DFT results

| formula | space group | theory | density [g/cm³] | energy above competing phases [meV/atom] | states at Fermi level [per eV per atom] |
|---|---|---|---|---|---|
| Nb2Zn3Al3 | Pmmm | GGA-PBEsol | 6.42 | 28 | 0.29 |